{"compound": "layer of sphalerite-structure GaN 20 micrometres thick containing 2 × 10¹⁵ dopants per cubic centimetre", "method": "VASP (mBJ)", "BV [V]": 2860, "electron drift velocity at the onset of breakdown [10⁷ cm/s]": 1.05, "threshold energy for hole-initiated impact ionization [eV]": 4.04}
{"compound": "2H-C layer 9 µm thick doped at 2×10¹⁵ cm⁻³", "method": "Quantum ESPRESSO (PBE)", "BV [V]": 2490, "E_crit [MV/cm]": 3.05, "field at which the electron impact ionization coefficient reaches 10⁴ cm⁻¹ [MV/cm]": 7.32, "electron drift velocity at the onset of breakdown [10⁷ cm/s]": 1.52}